Computed values

* Li2Al2SeS3 (Fmm2), P1 order with 67% unlike pairs: PBEsol (remark: doubtful: it relaxed to a cell whose proportions differ from the given one's by over 8%) average volume per atom 20.3 Å3/atom
* Cd2Al2Se3Te2 (P-3m1), under biaxial strain of -3% in the (0001) plane: HSE06+D3 average volume per atom 26.2 Å3/atom
* Sr3Pd3Ga2Sn (Ima2): PBEsol average volume per atom 22.2 Å3/atom
* YCo (Cmcm), ε_[100] = -1%, uniaxial: PBEsol average volume per atom 19.2 Å3/atom
* NaBaLaBr6 (P3), +0.5% biaxial strain in the (0001) plane: PBEsol average volume per atom 29.8 Å3/atom
* CrRhPd6 (P4/mmm): r2SCAN (remark: doubtful) average volume per atom 14.7 Å3/atom
* RbMgP (P4/nmm): PET-OMAD-S (machine-learned potential) average volume per atom 26.2 Å3/atom
* W2Pt2AlCu (P2_1/m): r2SCAN average volume per atom 14.7 Å3/atom